{"formula": "α-TiCl₃", "case": "2D form, 1 ML", "xc": "LDA", "workfunction [eV]": 5.27}